ZnPbSe2 (space group P4/mmm, no. 123) / EV93 / theoretical band gap E_g 0.00 eV
CdBe2Se2S (space group Cc, no. 9) / DSH / theoretical band gap E_g 3.91 eV
Sc2MnGe2 (space group P4/mbm, no. 127) / hybrid DFT (HSE06) (remark: not the ground state) / theoretical band gap E_g 0.00 eV
ThRhSb (space group F-43m, no. 216) / r2SCAN+SOC / theoretical band gap E_g 0.89 eV